Computed values

| Compound | Space group | Case | Method | Remark | Principal ²⁵Mg hyperfine value (smallest in size) [MHz] | Principal ²⁵Mg hyperfine value (middle in size) [MHz] | Principal ²⁵Mg hyperfine value (largest in size) [MHz] |
|---|---|---|---|---|---|---|---|
| MgO | Fm-3m | Al on Mg's site next to interstitial H, charge +1, spin 1/2, about Cs symmetry, nucleus: Mg with 1 H at 1.87 Å and 6 O at 2.07 to 2.20 Å, 1.87 Å from the atom with the most spin, mean of 2 alike | HSE06 | this charge is never the stable one; the isotropic part lacks core polarization | 0.63 | 2.85 | 2.86 |
| wurtzite AlN | - | Mg<sub>Al</sub>-Ti<sub>Al</sub> associate, charge +1, spin 1/2, about Cs symmetry, nucleus: Mg with 4 N at 1.98 to 2.21 Å, part of the defect, 2.21 Å from the atom with the most spin | HSE06 | the isotropic part lacks core polarization | 4.35 | 10.6 | 10.6 |